First-principles data

low-density amorphous InGaZnO₄ (4.75 g/cm³), In atom (bonded to 5 O at 2.03 to 2.23 Å), sample 2, generated by quenching, no defect introduced | r2SCAN meta-GGA (remark: such values missed their lab check, which had only other elements; a learned potential made the glass) | ¹¹⁵In quadrupolar coupling constant C_Q: 411 MHz | quadrupole asymmetry parameter η: 0.36